{"compound": "CH3C(O)CHC(CH2)O adsorbed on Al/Sc-terminated Al3Sc(111)", "method": "rev-vdW-DF2", "shortest bond from adsorbate O to surface Al [Å]": 1.92, "shortest bond from adsorbate O to surface Sc [Å]": 2.16, "longest C-C bond length within the adsorbate [Å]": 1.49, "longest C-O bond length within the adsorbate [Å]": 1.41}
{"compound": "CH3O adsorbate on the Al/Co-terminated CoAl(110) facet", "method": "rev-vdW-DF2", "shortest bond from adsorbate O to surface Al [Å]": 1.85, "shortest bond from adsorbate O to surface Co [Å]": 2.04, "C-H bond length within the adsorbate [Å]": 1.10, "C-O bond length within the adsorbate [Å]": 1.44}
{"compound": "adsorbed H2O on Al-terminated RuAl(100)", "method": "rev-vdW-DF2", "shortest bond from adsorbate O to surface Al [Å]": 2.06, "O-H bond length within the adsorbate [Å]": 0.98}
{"compound": "N2O/a-Al2O3 (7.2 F nm⁻²)", "system": "adsorbed without dissociation, 0.90/nm²", "method": "r²SCAN+rVV10", "remark": "one small patch, and a learned potential made the glass; the surface is metastable, as it has a lower form", "shortest bond from adsorbate O to surface Al [Å]": 2.11, "largest change in N-O bond length on adsorption [Å]": 0.025, "largest change in N-N bond length on adsorption [Å]": -0.011}
{"compound": "O3 on unpassivated, bare Al(111)", "system": "adsorbed without dissociation, 0.91/nm²", "method": "r²SCAN+rVV10", "remark": "a lower site may have been missed; at best metastable, as a reacted form is lower in r2SCAN+rVV10", "shortest bond from adsorbate O to surface Al [Å]": 1.83, "largest change in O-O bond length on adsorption [Å]": 0.209}
{"compound": "HOAc on a clean NiAl(110) surface", "system": "adsorbed without dissociation, 1.08/nm²", "method": "vdW-DF2", "remark": "at best metastable, as a reacted form is lower in r2SCAN+rVV10", "shortest bond from adsorbate O to surface Al [Å]": 2.01}